Formula & Space group & experiment & Theory & Result \\
\hline
monoclinic Ho$_{6}$NiSe$_{5}$ & C2/m & - & r²SCAN & density 8.51 g/cm³; energy above competing phases -63 meV/atom; states at Fermi level 0.27 per eV per atom \\
cubic ZrPdSn & F-43m & density = 8.32 g/cm³ (AgAsMg type, powder, X-ray density) & r²SCAN & density 8.17 g/cm³; energy above competing phases -165 meV/atom; cohesive energy 5.19 eV/atom \\
triclinic Fe$_{23}$O$_{25}$ & P-1 & Fe0.92O (alloy, wustite, NaCl type, Fm-3m): density = 5.624 g/cm³ & r²SCAN+U & density 5.63 g/cm³; energy above competing phases 46 meV/atom \\
cubic Sc$_{2}$InAl & Fm-3m & - & r²SCAN & density 4.62 g/cm³; energy above competing phases 53 meV/atom; cohesive energy 3.97 eV/atom; states at Fermi level 0.46 per eV per atom \\
rhombohedral Rh$_{2}$Te$_{3}$ & R-3c & - & r²SCAN & density 8.44 g/cm³; energy above competing phases 9 meV/atom; cohesive energy 3.96 eV/atom; states at Fermi level 0.30 per eV per atom \\
monoclinic RbSc$_{5}$S$_{8}$ & C2/m & - & r²SCAN & density 2.95 g/cm³; energy above competing phases 3 meV/atom; cohesive energy 5.34 eV/atom \\
LaCr2Si2C & P4/mmm & - & r²SCAN & density 5.74 g/cm³; energy above competing phases 26 meV/atom; cohesive energy 5.06 eV/atom; states at Fermi level 0.45 per eV per atom \\
rhombohedral CrZr$_{3}$S$_{6}$ & R-3 & - & r²SCAN & density 4.19 g/cm³; energy above competing phases 6 meV/atom; cohesive energy 5.49 eV/atom; states at Fermi level 0.28 per eV per atom \\
Ca2LaRuO6 & Pc, No. 7 & - & r²SCAN+rVV10 & density 5.28 g/cm³; energy above competing phases -18 meV/atom; cohesive energy 6.02 eV/atom \\
orthorhombic TiV$_{2}$C$_{3}$ & Immm & - & r²SCAN & density 5.54 g/cm³; energy above competing phases 50 meV/atom; cohesive energy 6.83 eV/atom; states at Fermi level 0.41 per eV per atom \\
rhombohedral HfTaC$_{2}$ & R-3m & Ta0.5Hf0.5C (alloy, rock salt, Fm-3m): density = 13.6 g/cm³ (X-ray diffraction) & r²SCAN & density 13.58 g/cm³; energy above competing phases -13 meV/atom; cohesive energy 8.32 eV/atom; states at Fermi level 0.27 per eV per atom \\
orthorhombic Sr$_{3}$Cu$_{4}$Ge$_{4}$ & Immm & - & r²SCAN & density 6.04 g/cm³; energy above competing phases 141 meV/atom; cohesive energy 3.64 eV/atom; states at Fermi level 0.58 per eV per atom \\
tetragonal LaPdGa$_{3}$ & I-4m2 & - & r²SCAN+rVV10 & density 7.77 g/cm³; energy above competing phases 47 meV/atom; cohesive energy 4.33 eV/atom; states at Fermi level 0.37 per eV per atom \\
Ti2Ag & I4/mmm & - & r²SCAN & density 6.60 g/cm³; energy above competing phases -6 meV/atom; cohesive energy 4.12 eV/atom; states at Fermi level 0.54 per eV per atom \\
olivine-type CaYGaO$_{4}$ & Pnma & - & r²SCAN & density 4.43 g/cm³; energy above competing phases -17 meV/atom; cohesive energy 6.00 eV/atom \\
orthorhombic Ti$_{3}$Ni$_{3}$Zn$_{2}$Ga & Amm2 & - & r²SCAN & density 7.13 g/cm³; energy above competing phases 24 meV/atom; cohesive energy 4.18 eV/atom; states at Fermi level 0.42 per eV per atom \\